Simulation summary

DFT (r2SCAN) run on F_i defect in amorphous In-Ga-Zn oxide, cation ratio In:Ga:Zn = 1:2:1 (remark: a learned potential made the glass; not checked against measurements; a lower hop is often missed; one hop doesn't show how mobile it is) finished: standard deviation across sites of the lowest single-hop activation energy of F, charge -1 = 0.34 eV
DFT (r2SCAN) run on O_i defect in amorphous In-Ga-Zn oxide, cation ratio In:Ga:Zn = 4:1:1 (remark: a learned potential made the glass; not checked against measurements; it may sooner change its charge at most sites; a lower hop is often missed) finished: standard deviation over sites of the lowest single-hop barrier (charge -2, the spare oxide ion moves on) = 0.32 eV, standard deviation over sites of the lowest single-hop barrier (charge 0, the O-O bond passes to another pair of O) = 0.16 eV
HISS run on F_O in amorphous In-Ga oxide (In:Ga = 2:1) (remark: a learned potential made the glass; not checked against measurements; a lower hop is often missed; one hop doesn't show how mobile it is; the sites that gave a value needn't be typical) finished: standard deviation across sites of the lowest single-hop activation energy of F, charge +1 = 0.75 eV
hybrid DFT (HSE06) run on F_i in a-In-Zn-O (In:Zn = 5:1) (remark: a learned potential made the glass; not checked against measurements; a lower hop is often missed; one hop doesn't show how mobile it is) finished: standard deviation across sites of the lowest single-hop activation energy of F, charge -1 = 0.47 eV
hybrid DFT (HSE06) run on O_i in low-density a-InGaZnO₄ (ρ = 5.53 g/cm³) (remark: a learned potential made the glass; not checked against measurements; it may sooner change its charge at most sites; a lower hop is often missed) finished: standard deviation over sites of the lowest single-hop barrier (charge 0, the O-O bond passes to another pair of O) = 0.21 eV
hybrid DFT (HSE06) run on interstitial H in amorphous Al-Sn-Zn oxide (Al:Sn:Zn = 1:2:4) (remark: a learned potential made the glass; not checked against measurements) finished: std. dev. over sites of the lowest single-hop barrier for the proton to move to another O, charge +1 = 0.24 eV
hybrid DFT (HSE06) run on an O vacancy holding one H in amorphous Sn-Zn oxide (Sn:Zn = 1:1) (remark: a learned potential made the glass; not checked against measurements; in r2SCAN it would probably ionise first at some sites) finished: σ over sites of the lowest single-hop barrier for metal-bonded H to hydroxyl, charge +1 = 0.37 eV
HSE06 (relaxed in HSE06) run on interstitial Cl in amorphous In-Ga-Zn oxide (In:Ga:Zn = 5:1:3) (remark: a learned potential made the glass; not checked against measurements; a lower hop is often missed; one hop doesn't show how mobile it is) finished: standard deviation across sites of the lowest single-hop activation energy of Cl, charge -1 = 0.81 eV